With GGA-PBEsol, we obtain for Ba₂TeO₅ (C2/c) an avg. NN distance at the Ba site (7 neighbors) of 2.730 Å.

Calculations on BaSeO₃ (P2₁/m) with GGA-PBEsol yield an avg. NN distance at the Ba site (7 neighbors) of 2.785 Å.